orthorhombic ScYO₃ [Imma]
functional: QSGW
calculated electronic band gap: 6.54 eV
expt.: ScYO3 (amorphous): band gap 6.0 eV (film)

InAlPSb [Pmm2]
functional: GW (G0W0@r²SCAN)
calculated electronic band gap: 1.02 eV

triclinic Hg₅CdS₂Se₄ [P1], -1% biaxial strain parallel to (001)
functional: Stillinger-Weber (force field)
strain energy: 1.569 meV per atom
half-trace of the in-plane stress tensor (compression negative): -0.936 GPa

tetragonal Zn₂PdLaSi [I4mm]
functional: DFT (r2SCAN)
formation energy from the elements: -0.65 eV per atom

YScIn2N4 [P4mm], -2% biaxial strain in the (001) plane
functional: DFT (PBEsol)
min. optical phonon freq. at Γ (imag. as negative): 104.3 cm^-1

Mg2CdTeO6 [R3]
functional: hybrid DFT (HSE06)
remark: doubtful
reciprocal of the direction-averaged inverse hole effective mass: 1.906 mₑ

trigonal HfZr₂Pb₃O₉ [P3m1]
functional: mBEEF
remark: doubtful: it includes the strain energy of another functional's geometry
formation energy from the elements: -2.72 eV per atom

BaMgIn3 [I-4m2], -0.5% biaxial strain in the (001) plane
functional: hybrid DFT (HSE06)
density of states within about 0.2 eV of the Fermi energy: 0.264 states/eV per atom
strain energy: 0.332 meV per atom
half-trace of the in-plane stress tensor (compression negative): -0.399 GPa

tetragonal Nb₄TiTaSi₄ [P4/m]
functional: DFT (r2SCAN)
lattice parameter a: 6.686 angstrom
unit-cell parameter c: 3.501 angstrom
mass density: 7.563 g/cm3
mean NN distance: 2.521 angstrom
mean bond length at the Nb site for 6-fold coordination: 2.645 angstrom

tetragonal Al₃As₂Sb [I4̄m2]
functional: DFT (PBEsol)
volume: 24.9 Å³/atom

SrLaPt2As2 [P-3m1]
functional: PET-OMat-S (machine-learned potential)
min. optical phonon freq. at Γ (imag. as negative): 52.60 cm^-1

monoclinic Nb₂S₅ [C2/m]
functional: DFT (PBEsol)
bulk elastic modulus: 31 GPa